First-principles data

tetragonal LiNd2Se2Te8 (space group P-4m2, no. 115)
functional: DFT (r2SCAN)
intraband plasma frequency for a-axis polarisation: 8.62 eV
intraband plasma frequency for b-axis polarisation: 8.62 eV
ħω_p,c: 0.39 eV
average in-plane plasma frequency (r2SCAN): 8.62 eV